DFT results

1. GaAlS3 (P321): DFT-HSE06 calculated band gap 2.84 eV
2. ZrCoGaAl4 (P4/mmm): DFT-r2SCAN magnetic moment 0.00 μB per atom